{"formula": "Hg₃Ta", "sg": "#187", "case": "keeping the TaAu₃ lattice", "xc": "r²SCAN", "electronic DOS in a window of about ±0.2 eV centered on the Fermi energy [states/eV per atom]": 0.468, "average vF [10⁵ m/s]": 5.437, "VRH shear modulus G [GPa]": 56.50, "Young's modulus E in the Hill approximation [GPa]": 156.2, "elastic stiffness constant C11 [GPa]": 292.1, "elastic stiffness constant C12 [GPa]": 201.6}
{"formula": "CuIrSr₂", "sg": "#160", "xc": "optB86b-vdW", "electronic DOS in a window of about ±0.2 eV centered on the Fermi energy [states/eV per atom]": 0.600, "average vF [10⁵ m/s]": 2.420}
{"formula": "N₄Ru₃Zr", "sg": "#65", "xc": "TPSS", "electronic DOS in a window of about ±0.2 eV centered on the Fermi energy [states/eV per atom]": 0.911}
{"formula": "α-tungsten monoboride", "xc": "HISS", "theoretical energy gap [eV]": 0.00, "expt.": "band gap = 0 eV (a metal, no gap)"}
{"formula": "C₆CsCu₃K₂", "sg": "#12", "xc": "r²SCAN", "theoretical minimum direct energy gap [eV]": 2.044}
{"formula": "Y6GeTe3Se2", "sg": "C2/m", "xc": "PBEsol", "electronic DOS in a window of about ±0.4 eV centered on the Fermi energy [states/eV per atom]": 0.402, "VRH shear modulus G [GPa]": 41.06, "Young's modulus E in the Hill approximation [GPa]": 103.6, "νH": 0.261, "polycrystalline longitudinal elastic wave velocity vl [km/s]": 4.551, "polycrystalline transverse sound velocity [km/s]": 2.587}
{"formula": "AsNiTa₂", "sg": "#11", "xc": "r²SCAN", "electronic DOS in a window of about ±0.2 eV centered on the Fermi energy [states/eV per atom]": 0.476}
{"formula": "Hf4C2AsS", "sg": "P-6m2", "xc": "PET-OMat-S (machine-learned potential)", "K0 [GPa]": 168}